Formula; Space group; System; Theory; Result
Ag₂S₃; Immm; -; r2SCAN; density of states within about 0.2 eV of the Fermi energy 0.385 states/eV per atom
Bi₂Mn₆Ni; P-62m; -3% biaxial strain parallel to (10-10); r2SCAN; "density of states within about 0.2 eV of the Fermi energy 0.281 states/eV per atom; maximum local spin moment 4.131 Bohr magnetons; strain-induced change in total energy 8.585 meV atom⁻¹; mean in-plane stress (negative in compression) -2.386 GPa"
CoCuSrZn; R3m; -; LDA; "density of states within about 0.2 eV of the Fermi energy 0.871 states/eV per atom; mean Fermi velocity ⟨vF⟩ 2.629 10⁵ m/s; near-EF spin polarization -25.61 %; maximum local spin moment 0.472 Bohr magnetons"
MAX-phase CGaZr₂; -; -; PBEsol; density of states within about 0.2 eV of the Fermi energy 0.358 states/eV per atom